HISS gives interstitial Ir in beta-Si3N4 in P63/m (net spin 1 μB at charge -2 and 0 μB at charge -3, in a metastable form at charge -3) (remark: one charge is never the lowest (negative U)) a mass-weighted displacement ΔQ between the charge states (-2/-3) of 1.06 amu^½ Å and a largest displacement of an atom between the charge states (-2/-3) of 0.08 Å. r²SCAN gives SnO₂ (P42/mnm) doped on the Sn site at an atomic ratio Ta/(Ta + Sn) = 2.08% (5.7×10²⁰ cm⁻³) (neutral dopants in a periodic supercell, undoped r2SCAN lattice parameters, without SOC) (remark: not checked against measurements) a number of free electrons per dopant of 1. rev-vdW-DF2//r2SCAN+rVV10 gives the etch step *NbOF + *F → NbOF2(g) (the Nb is an adatom, and takes F from the terrace) on Nb(110) with its terrace covered by 7.3 F per nm² (1.23 nm^2 surface supercell) (remark: not checked against measurements) an activation barrier of 0.78 eV and a reverse barrier (from the adsorbed products) of 0.38 eV. transition-state theory on r2SCAN+rVV10 gives (cyclopentadienyl)tris(dimethylamido)hafnium adsorbed on a full inhibitor layer of methanesulfonic acid (bound by MeSO3H → CH3SO3* + ½ H2; 6.1 per nm²), less one molecule per cell, on clean tungsten (110) surface (surface cell area 1.48 nm², p = 10 Pa) (remark: not checked against measurements; with estimated vibrations) a log10 of the equilibrium fractional coverage by the intact molecule, ignoring reactions (250 °C) of -7.8. transition-state theory on HSE06-D3(BJ)//r2SCAN+rVV10 gives the reaction O-H* + MoCl5 → O-MoCl4* + HCl at a full inhibitor layer of ethanol (bound by EtOH + OH* → C2H5O* + H2O; 4.1 per nm²), less one molecule per cell, on amorphous TiO₂ surface with an OH density of 4.1 nm⁻² (surface cell area 1.46 nm², p = 10 Pa) (remark: not checked against measurements; from a constrained structure, not a true saddle; one patch of a glass that a learned potential made; other bonds change too; the products lie above the transition state; with estimated vibrations) a log10 of the net rate per site in s⁻¹, ignoring competing reactions (250 °C) of 2.2, a log10 of the net rate per site in s⁻¹, ignoring competing reactions (400 °C) of 1.6 and a log10 of the net rate per site in s⁻¹, ignoring competing reactions (550 °C) of 1.0. harmonic transition-state theory on r2SCAN+rVV10//rev-vdW-DF2 predicts that the reaction cyclo[C(CH2CH3)(SiH3)CHCHCHCH]* → cyclo[C(CH2CH3)(SiH2)CHCHCHCH]* + H* on Ni/Si-terminated NiSi(010) (axes b < a < c) (remark: the same calculation in rev-vdW-DF2 missed its lab check on barriers) has a log10 of the forward rate constant in s⁻¹ (200 °C) of 12.4, a log10 of the forward rate constant in s⁻¹ (300 °C) of 12.5, a log10 of the forward rate constant in s⁻¹ (400 °C) of 12.6, a log10 of the backward rate constant in s⁻¹ (300 °C, per site at unit coverages) of 7.6 and a log10 of the reaction probability per collision from the gas (300 °C) of 0.0. ωB97M-V/SMD//B3LYP-D4 with 12 explicit outer waters and a learned potential's vibrations gives the aqueous conversion of [Hf(CO3)(OH)2(H2O)3] (pentagonal bipyramidal, singlet, ligand bound by 2 O) to [Hf(HCO3)(OH)3(H2O)2] (octahedral, singlet, ligand bound by 1 O, protonated at O) (balanced by liquid water; ligand, in any protonation state: carbonate) (remark: not checked against measurements; unsure by about 10 kJ/mol) a standard Gibbs energy change at 25 °C of 18.0 kJ/mol. optB88-vdW on rev-vdW-DF2 geometries gives an ordered monolayer of the thiol C11H22S (R-SH → RS* + H*, R = undec-10-enyl, H* on a surface anion) on clean Cu₂O(111) (remark: this kind of calculation missed its lab check; a non-stoichiometric surface may be more stable; at one density or more, the molecules pull a cation off the surface, and may etch it; at one density or more, includes a rearrangement of the surface) a packing density with the lowest energy per molecule (out of 3.23 and 4.84) of 3.23 molecules/nm².